[DD-PBE0 on HSE06 geometries] 4H-SiC, P_C–Sc_Si, 4H structure, defect charge +1, electron spin 1/2, C and Si lattice sites both quasicubic, nearly Cs-symmetric: spin population summed over all C atoms = 0.85 electrons, spin population summed over all P atoms = 0.01 electrons, spin population summed over all Sc atoms = 0.09 electrons, spin population summed over all Si atoms = 0.05 electrons
[DD-PBE0 on HSE06 geometries] diamond (C), Mo_C center, charge: -1 e, spin state: S = 1/2, approximate point group: -42m (D2d): spin population summed over all C atoms = 0.29 electrons, spin population summed over all Mo atoms = 0.71 electrons